DFT results

compound & system & method & R(H-Cl) in the transition-state geometry, new bond [Å] & R(Al-Si) in the transition-state geometry, new bond [Å] & d(Si–H) at the TS (bond cleaved) [Å] & d(Al–Cl) at the TS (bond cleaved) [Å] & lower bound on ν‡ (imaginary mode, absolute value) [cm^-1] \\
\hline
Si(100) (2×1) surface with two H per dimer, one on each dimer atom & reaction Si-H* + AlCl3 → Si-AlCl2* + HCl (ligand exchange on a hydrogen-ended surface), 1.18 nm² cell & r²SCAN+rVV10 & 1.43 & 2.49 & 2.14 & 2.39 & 443 \\